First-principles data

1. rhombohedral Hf2Mo3Cr (R-3m): r2SCAN meta-GGA density of electronic states g(E) within roughly 0.4 eV on either side of the Fermi level 0.579 states/eV per atom
2. cubic Ta2CrRu (Fm-3m), gold substitutional on ruthenium, 1/8 substitution: r2SCAN meta-GGA density of electronic states g(E) within roughly 0.4 eV on either side of the Fermi level 0.422 states/eV per atom
3. tetragonal Zr5TaSi4 (P4/m), neutral silicon vacancy, 30-atom host supercell: GGA-PBEsol density of electronic states g(E) within roughly 0.4 eV on either side of the Fermi level 0.695 states/eV per atom
4. cubic VPd3 (Pm-3m), bismuth substitutional on vanadium, 1/8 substitution: MS-B86bl (remark: not the ground state) density of electronic states g(E) within roughly 0.4 eV on either side of the Fermi level 0.787 states/eV per atom, spin polarization ratio near the Fermi energy 50.38 %, cell spin magnetic moment 9.858 μB, largest local magnetic moment (spin contribution) 1.731 μB
5. orthorhombic Ti7VSi8 (Pmmm): HSE06 hybrid DFT density of electronic states g(E) within roughly 0.4 eV on either side of the Fermi level 0.450 states/eV per atom
6. orthorhombic Mn3Fe2Co3 (Pmm2): GGA-PBEsol (remark: doubtful) density of electronic states g(E) within roughly 0.4 eV on either side of the Fermi level 1.273 states/eV per atom, spin polarization ratio near the Fermi energy 6.60 %, G_VRH 167.5 GPa, aggregate Young's modulus Y (VRH) 417.3 GPa, maximum zone-centre phonon frequency ω_max of the modelled cell 324.0 1/cm, largest local magnetic moment (spin contribution) 1.277 μB
7. orthorhombic Sr2Au4InSn3 (C222): r2SCAN+SOC density of electronic states g(E) within roughly 0.4 eV on either side of the Fermi level 0.386 states/eV per atom
8. trigonal SnPt4Se10 (P-3m1), lead substitutional on tin, 1/4 substitution: rVV10 density of electronic states g(E) within roughly 0.4 eV on either side of the Fermi level 0.270 states/eV per atom